DFT results

Formula  Space group  Method  Result
BaB2Se6  Cmce  r²SCAN  B NQCC (absolute value) 0.140 MHz; highest zero-field quadrupole resonance frequency of the B nuclei 0.080 MHz
Y2ScIn  P2_1/m  r²SCAN  mean atomic volume 28.0 Å³ per atom